Simulation summary

formula & symmetry & system & method & computed band gap [eV] & lab value \\
\hline
bcc tantalum & - & uniaxially strained by -1% along [001] & DFT (LDA) & 0.0 & unstrained Ta (Im-3m): band gap 0 eV (a metal, no gap) \\
WO$_3$ (tungsten trioxide) & #113 & ε$_{biax}$ = +1.5% in the (001) plane, all other strains zero & DFT (r2SCAN) & 1.9 & unstrained WO3 (monoclinic): band gap 2.6 eV (approximate value) \\